Computed values

[rev-vdW-DF2] Au8CuSn2 [Immm], neutral Cu-on-Au antisite (12-fold site), 33-atom cell: density of states within about 0.4 eV of the Fermi level = 0.310 states/eV per atom
[PBEsol+DMFT] TiFe3Al2 [P4/mmm], neutral Al antisite on the Ti site (Al_Ti), 24-atom cell: largest lasting moment of a d shell in the paramagnet = 0.736 μB, largest instantaneous moment of a d shell = 1.786 μB